At the r2SCAN meta-GGA level, Ni3O4 [Fd-3m] (under biaxial strain of +3% in the (001) plane, other dimensions fixed) shows an electronic DOS in a window of about ±0.4 eV centered on the Fermi energy of 0.680 states/eV per atom, an elastic strain energy of 23.47 meV per atom and a mean in-plane stress σ∥ (positive = tensile) of 12.53 GPa.